Computed values

| Crystal | Symmetry | System | Functional | Calculated band gap [eV] |
|---|---|---|---|---|
| Al6Si5 | R-3c, No. 167 | - | LMBJ | 0.81 |
| AgAuBa4O6 | Cmcm, No. 63 | at a pressure of 15 GPa | r2SCAN meta-GGA | 1.92 |